First-principles data

## PrInO3 (Pnma)
r2SCAN shifted to the HSE06 gap results
remark: 4f levels left out
direct-transition absorption onset at α = 1 × 10⁴ cm⁻¹: 4.69 eV
theoretical absorption onset relative to the band gap: 0.48 eV
direct-transition absorption onset at α = 10 × 10⁴ cm⁻¹: 5.24 eV
direct absorption coefficient at 589 nm: 0.00 per μm
ideal solar cell efficiency η (thickness L = 0.5 μm, direct absorption): 0.0 %

## PrH₂Cl (#166)
r2SCAN+rVV10 results
NN Pr–H separation: 2.28 Å
NN H–Cl separation: 2.88 Å

## TmN (Fm-3m)
r2SCAN meta-GGA results
E_form: -2.13 eV atom⁻¹
observed: formation enthalpy -334 kJ/mol (rock salt)

## NaNO (#14)
r2SCAN meta-GGA results
hole effective mass mh* at 5° from [001]: 4.3 m0
mh* along b: 9.9 m0
mh at 5° to the (100) plane normal: 10 m0

## Hf₂GaN (#160)
r2SCAN meta-GGA results
Hf 5d orbital occupancy per atom: 2.7
occupied Hf 5d band center relative to the Fermi level: -3.04 eV
Ga 4s orbital occupancy per atom: 1.1
occupied Ga 4s band center relative to the Fermi level: -6.31 eV
Ga 4p orbital occupancy per atom: 2.2
occupied Ga 4p band center relative to the Fermi level: -2.71 eV

## VW2B4 (Immm)
r2SCAN meta-GGA results
Fermi-level density of states g(EF) in the presence of SOC: 0.31 per eV per atom
atomisation energy per atom including spin-orbit effects: 6.88 eV atom⁻¹

## CuGaCOCl₄ (#2)
HSE06 hybrid DFT results
theoretical VBM–CBM gap: 5.11 eV

## La₄GeSbSe₂ (#10)
r2SCAN+rVV10 results
optical absorption per unit volume of a small spherical particle in water between 400 and 700 nm: 13 μm²/μm³
optical absorption per unit volume of a small spherical particle in water between 700 and 1350 nm: 6.7 μm²/μm³